Computed values

At the DFT-LDA level, SrTiO₃ in the perovskite structure with 1 Bi and 1 Sc substituting for Sr and Ti, respectively, per 8 f.u. (one quasi-random cell, stress-free) (remark: not checked against measurements) shows an energy with respect to 0.875 SrTiO₃ + 0.125 BiScO₃ in their perovskite phases of 57.8 meV per formula unit.